Formula & Symmetry & Functional & Energy of formation [eV per atom] \\
\hline
SiSH$_2$ & P4/mmm & rev-vdW-DF2 & 0.15 \\
Cs3La3Si2Br4 & Cc & PET-OMat-S+D3(BJ) (machine-learned potential) & -1.18 \\